Computed values

baddeleyite (ZrO₂), N-Ta pair (N_O–Ta_Zr), charge -1, spin 1/2, on the O site with 4 Zr at a mean 2.21 Å, about C1 symmetry, nucleus: Zr with 6 O at 2.08 to 2.29 Å and 1 N at 2.12 Å, 3.93 Å from the atom with the most spin
functional: PBEsol on HSE06 geometries
remark: hardly checked against measurements for such a metal; the isotropic part is numerically unsure by about 3 MHz; the isotropic part lacks core polarization
isotropic ⁹¹Zr hyperfine coupling a: -0.41 MHz

HfZrO4 (Pc), Si on Hf's site next to interstitial O, polar orthorhombic phase, Hf and Zr in alternate (001) planes, charge +1, spin 1/2, about C1 symmetry, nucleus: Zr with 7 O at 2.03 to 2.31 Å, 2.91 Å from the atom with the most spin
functional: DD-PBE0 on HSE06 geometries
remark: this charge is never the stable one; the isotropic part is numerically unsure by about 3 MHz; the isotropic part lacks core polarization
isotropic ⁹¹Zr hyperfine coupling a: -2.37 MHz